According to DFT (PBEsol), the (010) face of CaZrCo₄Si₄ [C2/m] (5.7 Å slab) has a N(E) within ~0.2 eV of EF of 0.784 states/eV per atom.

At the DFT (PBEsol) level, Ga₄AlN₃P₂ [R3m] shows a N(E) within ~0.2 eV of EF of 0.046 states/eV per atom, a modulus of rigidity (Hill average) of 68.54 GPa, an E_Hill of 173.9 GPa, an elastic stiffness c11 of 221.2 GPa, an elastic stiffness c12 of 72.83 GPa and an elastic stiffness c13 of 65.86 GPa.

At the PW91 level, the (0001) face of C40 WSi₂ (8.9 Å slab) shows a work function φ of 4.31 eV. When WSi2 (I4/mmm) is measured, the work function is 4.62 eV.

At the DFT (PBE) level, ZrGeO₄ [Cmmm] shows a computed direct gap Eg,dir of 1.460 eV.

At the AM05 level, a neutral O vacancy in Co3O4 [Fd-3m] (28-atom cell) (remark: doubtful) shows a M_tot per cell of 0.156 μ_B and a largest on-site spin moment of 2.159 μ_B.

At the DFT (PBEsol) level, Zn(Au) in Na₃AuS₂ [R-3c] (substitution level 1/4) (remark: doubtful) shows a ⟨dNN⟩ (dopant site, 2-fold coordination) of 2.217 Å.

According to DFT (PBE), the (111) face of Tl₂SnCl₆ [Fm-3m] (5.9 Å slab) has a computed direct gap Eg,dir of 2.777 eV.

According to DFT-LDA, MoNiSi [F-43m] has a N(E) within ~0.4 eV of EF of 1.423 states/eV per atom and a largest on-site spin moment of 0.000 μ_B.

At the optB88-vdW level, neutral Sb(In) (site 2 of 3) in ordered In₀.₆Al₀.₄As₀.₄Sb₀.₆ [Imm2] (supercell size: 30 atoms, reference: pure elements) (remark: doubtful: it includes the strain energy of another functional's geometry) shows a formation energy of 1.53 eV.

According to DFT (PBEsol), CsNa3O2 [C2/m] has a closest atom–atom distance of 2.268 Å.

According to DFT (PBE), the (110) surface of Ni2MgSn [Fm-3m] (6.5 Å film) has a work function φ of 4.34 eV.

At the HSE06 hybrid DFT level, LuScGa2O6 [P-3m1] (remark: doubtful: it includes the strain energy of another functional's geometry) shows an E_mix (ref. LuGaO₃ and ScGaO₃, both P63/mmc) of 7.463 meV atom⁻¹.

According to HSEsol, the (11-20) face of ordered Ga₀.₅In₀.₅Sb [P3m1] (9.1 Å slab) has a conduction band minimum below the vacuum level of 3.76 eV.

According to DFT (PBEsol), the (11-20) face of Ga₂NP [P3m1] (7.1 Å slab) has a conduction band minimum below the vacuum level of 4.34 eV.

At the DFT (PBEsol) level, ordered Mg₀.₈Zn₀.₂O [C2/m] shows an a-axis lattice constant of 9.904 Å, a cell parameter along the b axis of 2.990 Å and a cell parameter along the c axis of 7.314 Å.

According to HSE06 hybrid DFT, InGa₄AlN₆ [P3m1] has a computed width of the largest electronic gap close to EF of 2.244 eV and a computed energy of the lowest unoccupied state relative to the highest occupied state of 2.244 eV.